* HfZrInN (P2/m), 1 + 1 superlattice: GGA-PBEsol calculated band gap 0.00 eV
* C15 ZrV2 (Fd-3m): HSE calculated band gap 0.00 eV; vs experimental value: band gap = 0 eV (a metal, no gap)
* strontium zirconium nitride SrZrN$_2$ (R$\bar{3}$m, No. 166): PET-OMat-S+D3(BJ) (machine-learned potential) average volume per atom 14.4 A^3/atom
* hexagonal hafnium diboride: RPA@r²SCAN enthalpy of formation -1.03 eV atom⁻¹; vs experimental value: formation enthalpy = -336.6 kJ/mol, or -1.163 eV/atom (hexagonal, 298 K)
* Co2Zn2SnGe (Amm2), 1 + 1 superlattice: WC N(E) within ~0.4 eV of E$_F$ 0.621 states/eV per atom
* Pt-Al-In compound PtAlIn (P4/mmm, No. 123), (2,2) superlattice: GGA-PBEsol bulk modulus B 122 GPa
* CuRuAl2 (P4/mmm), 1 + 1 superlattice: GGA-PBEsol average volume per atom 13.1 A^3/atom
* NbMoNi6 (P-3m1), 2 + 2 superlattice: GGA-PBEsol average volume per atom 11.7 A^3/atom
* Po$_3$AsP (P2/c, No. 13), (2,2) superlattice: r²SCAN+D3(BJ) average volume per atom 29.5 A^3/atom
* Cu5In (P-62m): MACE-MPA-0 (machine-learned potential) average volume per atom 13.6 A^3/atom
* ST12 silicon: r²SCAN strong-absorption edge at α = 10 × 10⁴ cm⁻¹ 2.023 eV, reflectance (589 nm) 54.38 %, refractive index n (λ = 589 nm) 6.542, extinction coefficient at 589 nm 0.691, refractive index n (λ = 193 nm) 0.970, extinction coefficient at 193 nm 2.827; vs experimental value: Si (Fd-3m): refractive index = 3.4 (rounded)
* PdPtSe4 (Pca21), 2 + 2 superlattice: GGA-PBEsol enthalpy of formation -0.27 eV atom⁻¹
* ErIrGe3 (I4mm): r²SCAN magnetic moment 0.51 μB per atom
* Zr6CN (P312): r²SCAN N(E) within ~0.4 eV of E$_F$ 0.742 states/eV per atom
* Cu2InGaO4 (R-3m), 2 + 2 superlattice: r²SCAN m$_e$* 0.52 m0
* InGaSSe2, sheet, two layers, parallel, Se over Se: r²SCAN+D3(BJ) (remark: doubtful: the k-mesh, or the interpolation on it, may be too coarse) vacuum work function 3.98 eV